First-principles data

When orthorhombic Ti4InAlN2 (Pmma) is calculated with Boltzmann equation in r2SCAN, the mean phonon Γ/ω (r2SCAN, 300 K) is 0.6 %.